Computed values

Formula; Space group; System; Functional; Remark; Result
cubic W; Pm-3n; point defect K_W, lowest-energy inequivalent site; DFT-r2SCAN; -; "Bader charge on K 0.40 e; magnetic moment on the K atom 0 μ_B; relaxation volume ΔV_rel 5.7 Å3; closest K-W contact 2.57 Å"
Al3Sc; Pm-3m; K on Al's site; DFT-r2SCAN; -; "Bader charge on K 0.47 e; magnetic moment on the K atom 0 μ_B; relaxation volume ΔV_rel 21.6 Å3; closest K-Sc contact 3.00 Å; closest K-Al contact 3.02 Å"
added K atom in a-Mo2C; -; initially placed in the largest voids and relaxed, averaged over sites; DFT-r2SCAN; a learned potential made the glass; "net atomic charge of K at its resting site from Bader analysis 0.57 e; volume of the Bader basin of K at its resting site 13.3 Å3; magnetic moment of K at rest (not at a saddle point) 0 μ_B; d_min(K–X) at rest, X = any neighbouring atom 2.48 Å"
cubic TaC; Fm-3m; potassium diffusion via vacancies, substitutional on the Ta site, paired with V_Ta; DFT-r2SCAN; -; "Bader charge on K in the most stable configuration 0.56 e; μ(K) in the lowest-energy state 0 μ_B; defect relaxation volume in the ground state 5.6 Å3; minimum K-C distance in the ground state 2.38 Å"